{"formula": "the reaction CHCCH* → CHC* + CH* on N/Ti-terminated TiN(100)", "xc": "RPBE//rev-vdW-DF2", "remark": "not checked against measurements", "reaction energy (each species adsorbed separately) [eV]": 1.24}
{"formula": "self-trapped-hole peroxide state (q = +2) in amorphous InGaZnO4 quenched at 270 K/ps", "case": "on atoms within a few Å of an O site at the VBM, initially bonded to Ga (1.86 Å), Zn (1.93 Å) and In (2.09 Å)", "xc": "r2SCAN meta-GGA", "remark": "a learned potential made the glass; not checked against measurements, and a related check on crystals missed; a single hole may be bound too weakly; one site in one model; the holes would rather be in the valence band", "effective correlation energy U [eV]": 0.07}
{"formula": "the reaction Mo(acac)2* → Mo(CH3C(O)CC(CH3)O)(acac)* + H* on Mo(110)", "case": "acac: acetylacetonate", "xc": "harmonic transition-state theory on rev-vdW-DF2", "remark": "this method missed its lab check on barriers", "log10 of the forward rate constant in s⁻¹ (200 °C)": 1.7, "log10 of the forward rate constant in s⁻¹ (300 °C)": 3.7, "log10 of the forward rate constant in s⁻¹ (400 °C)": 5.2, "log10 of the backward rate constant in s⁻¹ (300 °C, per site at unit coverages)": -1.7}
{"formula": "amorphous In-Ga-Zn oxide (In:Ga:Zn = 2:1:3)", "case": "Zn atom (neighbours O at 1.93, 1.93, 1.98 and 2.01 Å; nearest metal Zn at 2.84 Å; 4.86 Å from the defect) at an O vacancy (charge +1; the missing O was bonded to 1 In and 2 Zn; nearest metals In at 1.4 Å, Zn at 2.5 Å, Zn at 2.8 Å, In at 3.0 Å and Zn at 3.2 Å)", "xc": "r2SCAN meta-GGA", "remark": "a learned potential made the glass; this form is never the stable one in HSE06", "net s spin on the atom (in its PAW sphere) [electrons]": 0.004, "net p spin on the atom (in its PAW sphere) [electrons]": 0.006, "net d spin on the atom (in its PAW sphere) [electrons]": 0.004}
{"formula": "(11-20) 180° domain wall in wurtzite Al0.833Mg0.083Zr0.083N", "case": "armchair domain wall, single random-alloy snapshot (240 sites)", "xc": "r2SCAN+rVV10", "mean bond length of Al (inside a domain) [Å]": 1.901, "mean bond length of Mg (inside a domain) [Å]": 2.044, "mean bond length of Zr (inside a domain) [Å]": 2.055, "mean bond length of Al (at the wall) [Å]": 1.895, "mean bond length of Mg (at the wall) [Å]": 2.035, "mean bond length of Zr (at the wall) [Å]": 2.054}
{"formula": "AlRu", "sg": "Pm-3m", "case": "step running along the [1-10] direction on the (110) facet, no reconstruction, monolayer-high", "xc": "RPBE on rescaled PBEsol geometries", "remark": "not checked against measurements; not converged with the slab's thickness or the k-mesh; not resolved from the numerical error", "step-step repulsion coefficient A (in an energy per length of A/w² for terraces of width w) [meV Å]": 297}
{"formula": "gas-phase abstraction Ru(cymene)(chd) + OH → Ru(cyclo[C(C(CH3)2)CHCHC(CH3)CHCH])(chd) + H2O", "case": "chd: 1,3-cyclohexadiene, cymene: p-cymene", "xc": "ωB97M-V//ωB97X-D3(BJ)", "remark": "this method missed its lab check on activation energies", "activation enthalpy at 298 K (from separated reactants, doublet path) [kJ/mol]": -43.1}
{"formula": "TiN(111) bearing a full monolayer of O on the next N sites, one third of them capped with H, vs. amorphous SiO2 at 4.1 OH/nm²", "case": "initial uptake of isopropoxodimethylaluminium with no inhibitor, precursor partial pressure 10 Pa", "xc": "transition-state theory on r2SCAN+rVV10 (no better than guessing on published processes)", "remark": "this method missed its lab check on sticking probabilities; first steps on ideal surfaces, not a film's selectivity; one patch of a glass that a learned potential made; the reference surface relaxed to a lower form; the slab has a lower form; this approach missed its lab check on selectivity; uptake on SiO2 may be too high", "log10 of the uptake rate on oxidised TiN over that on SiO2 (150 °C)": 0.0, "log10 of the uptake rate on oxidised TiN over that on SiO2 (250 °C)": 0.0, "log10 of the uptake rate on oxidised TiN over that on SiO2 (350 °C)": 0.0}